DFT results

Calculations on orthorhombic Al1 O3 Ti1 (#62) (+1.5% [010] uniaxial strain) with r²SCAN yield an average volume per atom of 9.0 Å³ per atom.
With PBEsol, we obtain for tetragonal Fe6 In1 Ta1 (#123) an average volume per atom of 12.7 Å³ per atom.